| compound | symmetry | theory | result |
|---|---|---|---|
| ScPdAs | P-62m, #189 | DFT-r2SCAN | DOS at the Fermi level 0.13 per eV per atom |
| La3Zn2Si4 | C2/m | DFT-r2SCAN | average QTAIM atomic volume of La 23.2 Å^3; average QTAIM atomic volume of Zn 18.5 Å^3; average QTAIM atomic volume of Si 22.9 Å^3 |
| YNiIn2 | Cmcm, #63 | DFT-r2SCAN | imaginary part of the interband dielectric function at 0.5 eV 41; imaginary part of the interband dielectric function at 0.75 eV 24; imaginary part of the interband dielectric function at 1 eV 27; imaginary part of the interband dielectric function at 1.25 eV 28; imaginary part of the interband dielectric function at 1.5 eV 30; imaginary part of the interband dielectric function at 2 eV 19 |
| Zr4Cr4Si7 | I4/mmm, #139 | DFT-r2SCAN | largest on-site spin moment (sphere-integrated) 2.01 μ_B; total energy of the lowest non-AM ordering minus that of the lowest AM ordering -55 meV per magnetic atom |
| Au2GeSb | Pmmn, #59 | DFT-r2SCAN | principal component of the electric field gradient at the germanium site 0.91 ×10²¹ V/m²; ηQ(Ge) 0.84; Ge quadrupolar coupling constant CQ (absolute value) 4.31 MHz; maximum germanium nuclear quadrupole resonance (NQR) frequency 0.675 MHz; principal component of the electric field gradient at the antimony site 3.48 ×10²¹ V/m²; ηQ(Sb) 0.38 |
| La2Pt7 | R-3m | DFT-r2SCAN | DOS at EF with SOC 0.82 per eV per atom; E_coh (SOC) 5.79 eV/atom |
| Hf4RhPd | Cmmm, #65 | DFT-r2SCAN | imaginary part of the interband dielectric function at 3 eV 16; imaginary part of the interband dielectric function at 5 eV 9.7 |
| Fe3CrV2(PO4)6 | P1, #1 | r2SCAN+U | average QTAIM atomic volume of Fe 7.5 Å^3; average QTAIM atomic volume of Cr 7.6 Å^3; average QTAIM atomic volume of V 9.0 Å^3; average QTAIM atomic volume of P 2.8 Å^3; average QTAIM atomic volume of O 14.8 Å^3 |
| Ti2CrRh | P4/mmm | r2SCAN + SOC | magnetic anisotropy constant K 0.14 MJ/m³; magnetocrystalline energy 0.052 meV per magnetic atom; spin magnetization 0.18 T |
| Mg4IrBi | C2/c, #15 | DFT-r2SCAN | imaginary part of the interband dielectric function at 3 eV 14; imaginary part of the interband dielectric function at 5 eV 5.5 |
| FePdAu2 | P4/mmm, #123 | DFT-r2SCAN | abs. cross section per particle volume (small sphere in water, 400–700 nm) 16 μm²/μm³; abs. cross section per particle volume (small sphere in water, 700–1350 nm) 4.4 μm²/μm³ |
| SrRhZn2 | R-3m, #166 | DFT-r2SCAN | resistivity–mean free path product along the worst axis 54.0 ×10⁻¹⁶ Ω m² |
| LuSCl | Pmmn | r2SCAN+rVV10 | calculated band gap 3.15 eV |
| Ag3AlTe4 | I-42m | r2SCAN+rVV10 | abs. cross section per particle volume (small sphere in water, 400–700 nm) 7.5 μm²/μm³; abs. cross section per particle volume (small sphere in water, 700–1350 nm) 29 μm²/μm³ |
| FePd4Cu4 | I4/mmm | DFT-r2SCAN | volume dependence of the magnetic moment, ∂ln m/∂ln V 0.17; K 172 GPa |
| Sr3Au4In2 | C2/m | DFT-r2SCAN | reflectivity (450 nm) 51 %; reflectivity (550 nm) 57 %; reflectivity (633 nm) 54 %; reflectivity (650 nm) 54 % |